First-principles data

β-K₂CO₃, Li at an interstitial site (Liᵢ), at the chemical potential limit most favorable to the defect; r²SCAN with HSE06 band edges (remark: further charges may be stable); formation energy with Fermi level at valence band top (charge +1): -2.27 eV; formation energy with Fermi level at valence band top (charge 0): 2.71 eV
orthorhombic BiSbSe₃ (Pnma), Sn at the Sb position (SnSb); r²SCAN+rVV10 with HSE06 band edges (remark: further charges may be stable); zero phonon line (electron capture at charge 0): 0.85 eV; relaxation energy (electron capture at charge 0): 0.37 eV; mean phonon energy (electron capture at charge 0): 15 meV; lower bound on the Huang Rhys factor (electron capture at charge 0): 24.6; classical barrier to nonradiative capture (electron capture at charge 0): 0.16 eV; emission peak if radiative (electron capture at charge 0): 0.48 eV
Bi25GaO39 (P1), Cl on O's site, site 1a at 0.16 1.0 0.71, in the growth that favours it most; r²SCAN with HSE06 band edges; formation energy with Fermi level in mid gap: 1.01 eV
sinoite (Si₂N₂O), F–vacancy complex (FO–VSi); HSE06 hybrid DFT (remark: the host may rearrange around F_O–v_Si(+1); the host may rearrange around F_O–v_Si(0)); transition level above valence band (+1/0): 2.48 eV; transition level below conduction band (+1/0): 4.12 eV
Mn5Si3-type V₅Si₃, dilute As solute; r2SCAN meta-GGA (remark: it replaces Si; with a chemical potential of -0.92 eV for the replaced atom); heat of solution from its element: -0.76 eV
(01-12)-oriented rhombohedral Ba₃Rh₂RuO₉ surface (R3m), terminated by half a plane of O over BaO; r2SCAN meta-GGA; work function: 3.71 eV
tetragonal CuMg₂AlSe₄ (I-42m), missing Se atom (VSe); r²SCAN with HSE06 band edges; unpaired electrons (charge +2): 0.00; unpaired electrons (charge 0): 0.00; unpaired electrons (charge -1): 1
(100)-oriented orthorhombic NbCoB₂ surface (Pnma), terminated by half a plane of Co over Nb, B, B, B, B, Nb, 2 Co and Nb; r2SCAN meta-GGA; surface energy: 3.29 J/m2
ZrRuP (Pnma), (210) surface, ending in P over Zr; r2SCAN meta-GGA; surface energy: 1.91 J/m2
Ti2Ni9Rh (P4/mmm); r2SCAN meta-GGA; volume: 11.4 Å³/atom
Heusler Ru₂CrGe, Cr and Ge on each other's sites, charge: 0; r2SCAN meta-GGA; energy to exchange two nearby atoms: 1.79 eV
CuAl0.125Ga0.875S2 (I-42d), random alloy; r2SCAN meta-GGA; mean nearest neighbour distances (Al–S): 2.27 Å; mean nearest neighbour distances (Ga–S): 2.29 Å
NASICON-type RbZr₂(PO₄)₃, Ta at the Zr position (TaZr); HSE06 hybrid DFT; transition level above valence band (+1/0): 4.58 eV; transition level below conduction band (+1/0): 1.75 eV; transition level above valence band (0/-1): 5.82 eV; transition level below conduction band (0/-1): 0.51 eV
monoclinic Sr₃ScP₃ (P2₁/c), Mg at the Sc position (MgSc); r²SCAN+rVV10 with HSE06 band edges; emission width at 300 K (electron capture at charge 0): 0.34 eV
monoclinic FePS (P2₁/c), F at the S position (FS); r²SCAN with HSE06 band edges; transition level above valence band (+1/0): 0.55 eV; transition level below conduction band (+1/0): 0.65 eV
(0001)-oriented rhombohedral BiSiTe₃ surface (R-3), terminated by 3 Te over Si, from the bulk band edges; HSE06 hybrid DFT; ionization energy: 5.17 eV
Cu2Ga2SeS3 (C2), Cu vacancy, in the growth that favours it most; r²SCAN with HSE06 band edges; formation energy with Fermi level in mid gap: -0.22 eV
rhombohedral KNdS₂ (R-3m), missing S atom (VS); DD-RSH-CAM (remark: further charges may be stable; 4f levels left out); transition level above valence band (+2/+1): 2.66 eV; transition level below conduction band (+2/+1): 1.21 eV; transition level above valence band (+1/0): 3.48 eV; transition level below conduction band (+1/0): 0.39 eV
(110)-oriented cubic La₆Mg₂₃Sb surface (Fm-3m), terminated by La₂Mg₁₁Sb over 2 Mg; r2SCAN meta-GGA; work function: 3.58 eV
zinc-blende ZnSe (F-43m), Li on Zn's site next to N on Se's site; r2SCAN meta-GGA; lowest energy found relative to the nearest pair (charge -2, 4.7 Å apart): -0.24 eV
AlTaO4 (C2/m), (001) surface, ending in 2 O over Al, from the bulk band edges; r2SCAN meta-GGA; electron affinity: 2.89 eV
trigonal Ag₂InGaO₄ (P-3m1), N at the O position (NO), 2d position, fractional coordinates 1/3, 2/3, 0.42; HSE06 hybrid DFT (remark: further charges may be stable); transition level above valence band (0/-1): 0.74 eV; transition level below conduction band (0/-1): 1.01 eV
sapphire (Al₂O₃), C–Cu complex (C_O–Cuᵢ); HSE06 hybrid DFT (remark: C_O–Cu_i(+7) may not be converged; the host may rearrange around C_O–Cu_i(+7); C_O(+4) may not be converged; a level of C_O–Cu_i may be missing); binding energy (positive if they attract) (C_O(+4) + Cu_i(+3) → C_O–Cu_i(+7)): -1.79 eV
3R-AgScO₂, F at the O position (FO), chemical potentials set by the host's decomposition products; r²SCAN with HSE06 band edges; formation energy with Fermi level at valence band top (charge +1): -0.24 eV; formation energy with Fermi level at valence band top (charge -1): 5.67 eV